Computed values

Task: estimate the hybrid DFT (HSE06) result for a near-interface O vacancy in SiO2/Si3N4 (z = 2.6 Å into a-SiO2 (z = 0 at interface 2), bonding neighbors: 2 Si) (remark: one site in one model; a metastable level; this method missed its lab check).
Answer: (+1/0) charge transition level above the a-Si3N4 VBM 0.12 eV, thermodynamic transition level (+1/0), energy below the conduction band minimum of amorphous Si3N4 4.32 eV, (+1/0) charge transition level above the a-SiO2 VBM 2.47 eV and thermodynamic transition level (+1/0), energy below the conduction band minimum of amorphous SiO2 5.00 eV